DFT results

According to PBEsol+SOC, the Hf-Pd-Ag compound Hf<sub>2</sub>Pd<sub>3</sub>Ag [P4mm, No. 99] (uniaxial [001] strain of +1%) has a calculated band-gap energy of 0.0 eV.
At the TM level, InBSb<sub>2</sub> [P-4m2, No. 115] (uniaxial [100] strain of -2%) shows a calculated band-gap energy of 0.0 eV.